First-principles data

[HSE06 on r2SCAN+rVV10 geometries] HfS2 (P-3m1) with Ta on 11.1% of the Hf sites (1.7×10²¹ cm⁻³), bulk layered crystal, periodic array of neutral dopants, at the undoped r2SCAN+rVV10 lattice, no spin-orbit coupling (remark: not checked against measurements; its carriers are neither clearly free nor bound): calculated mean position of the majority-spin Ta d level in the band gap with respect to the valence band top = 1.45 eV, calculated bottom of the Ta d level in the majority-spin channel within the bandgap, relative to the valence band maximum = 1.43 eV, calculated top of the majority-spin-channel Ta d defect band in the gap, referenced to the VBM = 1.47 eV, occupancy of the majority-spin Ta d-like gap state = 80 %, localization on Ta of the majority-spin Ta d level in the gap = 44 %